Within r²SCAN+rVV10, the ligand transfer O* + PF5 → O-PF4* + F*, which hands F to a top Si atom (originally bonded to 4 O) on amorphous SiO2 with 1.4 free OH per nm² (1.45 nm² cell) (remark: one patch of a glass that a learned potential made; the site is in a strained three-membered ring; the surface is metastable, as it has a lower form) is found to have a F-Si separation at the saddle point (bond formed in the reaction) of 1.89 Å, a P-O separation at the saddle point (bond formed in the reaction) of 1.72 Å, a P-F separation at the saddle point (bond broken in the reaction) of 1.79 Å and a lower bound on ν‡, the imaginary frequency at the saddle point of 127 cm-1.